loss of one H atom from adsorbed CH$_3$C(O)O to the Ru(10-11) surface, leaving CH$_2$C(O)O* and H*; r2SCAN+rVV10//rev-vdW-DF2 (remark: the same calculation in rev-vdW-DF2 missed its lab check); activation barrier from the adsorbed reactant: 0.60 eV
gaseous ZrH3⁻, triplet, anion of: zirconium trihydride; ωB97X-D3(BJ) (remark: a ground state's spin is unsure); zero-point energy: 0.313 eV